{"compound": "(100) tetragonal Ti₄VGe₃ surface", "space_group": "#140", "system": "9.9 Å thick", "method": "SevenNet-0 (machine-learned potential)", "surface formation energy [J/m2]": 1.9}
{"compound": "GeAs2Te4", "space_group": "R-3m", "method": "r2SCAN+rVV10", "calculated largest E_g near the Fermi energy [eV]": 0.269, "calculated HOMO-LUMO energy gap ΔE_HL [eV]": 0.269}
{"compound": "(010) orthorhombic Cu₂Zn₃ surface", "space_group": "#43", "system": "9.2 Å thick", "method": "DFT-HSE06", "electronic density of states near the Fermi level (within about 0.2 eV) [states/eV per atom]": 0.266}
{"compound": "Hf2ZrC3", "space_group": "I4/mmm", "system": "(110) surface, 9.3 Å film", "method": "DFT-r2SCAN", "electronic density of states near the Fermi level (within about 0.2 eV) [states/eV per atom]": 0.142}
{"compound": "monoclinic YAl₂InN₄", "space_group": "#10", "method": "DFT-PBEsol", "mean atomic volume [Å^3/atom]": 11}
{"compound": "trigonal Mg₂Pd₄In₃", "space_group": "#164", "system": "gold dopant on a palladium site (Au_Pd) (14-fold site), 1 in every 16 substituted", "method": "SCAN+rVV10", "remark": "doubtful: it includes the strain energy of another functional's geometry", "energy of substitution [eV]": 0.2}
{"compound": "NaGeCl3", "space_group": "R3c", "system": "neutral Cl vacancy, 30-atom cell", "method": "DFT-HSE06", "calculated largest E_g near the Fermi energy [eV]": 2.253, "calculated HOMO-LUMO energy gap ΔE_HL [eV]": 1.997, "total spin magnetic moment of the cell [μB]": 1, "maximum site-projected spin moment [μB]": 0.360}
{"compound": "(010) orthorhombic Ba₂HfOS₃ surface", "space_group": "#71", "system": "10.0 Å thick", "method": "DFT-r2SCAN", "calculated energy gap [eV]": 2.1}
{"compound": "rhombohedral Ru₂CoNi₂Al₃", "space_group": "#160", "method": "DFT-PBEsol", "electronic density of states near the Fermi level (within about 0.2 eV) [states/eV per atom]": 0.754, "spin polarization near E_F [%]": -49.79, "maximum site-projected spin moment [μB]": 1.691}
{"compound": "hexagonal Ti₄ZnInN₂", "space_group": "#187", "system": "neutral titanium-on-indium antisite (Ti_In), periodic cell with 32 atoms", "method": "DFT-r2SCAN", "electronic density of states near the Fermi level (within about 0.4 eV) [states/eV per atom]": 0.565}
{"compound": "(11-20) rhombohedral Ba₂AuP surface", "space_group": "#160", "system": "11.4 Å thick", "method": "DFT-r2SCAN", "surface formation energy [J/m2]": 0.4}
{"compound": "rhombohedral Ti₅Al₂N₃", "space_group": "#166", "system": "neutral titanium self-interstitial (Tiᵢ), periodic cell with 40 atoms", "method": "DFT-r2SCAN", "electronic density of states near the Fermi level (within about 0.4 eV) [states/eV per atom]": 0.464}
{"compound": "Y3CoTe", "space_group": "P21/m", "system": "(110) surface, 3.5 Å film", "method": "DFT-HSE06", "remark": "doubtful: it includes the strain energy of another functional's geometry", "surface formation energy [J/m2]": 0.9}
{"compound": "In4P2AsSb", "space_group": "Cm", "system": "S substituting for As (site 2 of 2), 1 in 4", "method": "r2SCAN+D3(BJ)", "energy of substitution [eV]": -0.1}
{"compound": "hexagonal LuNbN₂", "space_group": "#194", "system": "neutral vacant lutetium site (Va_Lu), 32-atom cell, μ_i = μ_i(pure element)", "method": "DFT-r2SCAN", "defect formation energy [eV]": 4.8}
{"compound": "MgSc2VO6", "space_group": "P1", "system": "neutral O vacancy (site 1 of 6), 30-atom cell", "method": "DFT-r2SCAN", "total spin magnetic moment of the cell [μB]": 5, "maximum site-projected spin moment [μB]": 1.545}
{"compound": "(001) monoclinic Ni₈Ga₂Sb surface", "space_group": "#12", "system": "5.5 Å thick", "method": "DFT-HSE06", "calculated energy gap [eV]": 0.0}
{"compound": "monoclinic ZrGeO₄ (zirconium orthogermanate)", "space_group": "#15", "system": "iron dopant on a zirconium site (Fe_Zr), 1 in every 4 substituted", "method": "DD-RSH-CAM", "remark": "doubtful", "calculated largest E_g near the Fermi energy [eV]": 4.670}
{"compound": "MgAs2O6", "space_group": "P-31m", "system": "(11-20) surface, 7.2 Å film", "method": "SCAN+rVV10", "remark": "doubtful: it includes the strain energy of another functional's geometry", "surface formation energy [J/m2]": 1.6}
{"compound": "orthorhombic Cd₂Sn₂AsP₃", "space_group": "#42", "method": "DFT-r2SCAN", "energy of mixing ΔE_mix (reference states: CdSnAs₂ and CdSnP₂, both in space group P-4m2) [meV per atom]": 2.528}
{"compound": "(100) orthorhombic CaMgCu surface", "space_group": "#57", "system": "5.7 Å thick", "method": "DFT-HSE06", "electronic density of states near the Fermi level (within about 0.2 eV) [states/eV per atom]": 0.516}
{"compound": "(100) monoclinic MnNi₄Ge surface", "space_group": "#12", "system": "11.2 Å thick", "method": "DFT-PBEsol", "E_vac − E_F [eV]": 4.6}
{"compound": "orthorhombic Cu₂HgSiSe₂Te₂", "space_group": "#42", "system": "antimony dopant on a mercury site (Sb_Hg), 1 in every 4 substituted", "method": "DFT-r2SCAN", "unit-cell parameter a [Å]": 8.687, "lattice constant b [Å]": 8.480, "cell parameter along the c axis [Å]": 11.07, "average distance from the impurity site to the 4 nearest atoms [Å]": 2.890, "relative variation of the volume per atom [%]": 0.835}
{"compound": "(010) orthorhombic TaNiP surface", "space_group": "#62", "system": "7.1 Å thick", "method": "HISS+SOC", "calculated energy gap [eV]": 0.0}